Calculated properties

| Crystal | Case | Functional | Remark | Result |
|---|---|---|---|---|
| In-Zn-O in the amorphous phase (In:Zn at. ratio 1:1) | O atom (bonded to 1 In and 3 Zn; 3.16 Å from the defect) at interstitial H (charge -1; as H on metal; nearest metals In at 1.8 Å, Zn at 2.6 Å, In at 3.1 Å, Zn at 3.1 Å and Zn at 3.1 Å) | LAK on r2SCAN geometries | such values missed their lab check; a learned potential made the glass; usually not the lowest form at this charge | NQCC C_Q for ¹⁷O -2.55 MHz |
| amorphous InGaZnO_x (In/Ga/Zn molar ratio 3/2/1) | O atom (neighbours In at 2.06 Å (which has 6 O), In at 2.13 Å (5 O), Zn at 2.14 Å (5 O), In at 2.37 Å (4 O); 3.51 Å from the defect) at an O vacancy holding one H (charge -1; as H on metal; the missing O was bonded to 2 In, 1 Ga and 1 Zn; nearest metals Ga at 1.6 Å, In at 2.1 Å, In at 2.2 Å, Zn at 2.9 Å and Zn at 3.0 Å) | DFT (r2SCAN) | such values missed their lab check; a learned potential made the glass; it may ionize in a larger cell; metals trap two of the electrons, and in HSE06 such forms are almost never as stable as charge +1 | NQCC C_Q for ¹⁷O -2.89 MHz; EFG asymmetry parameter η 0.34 |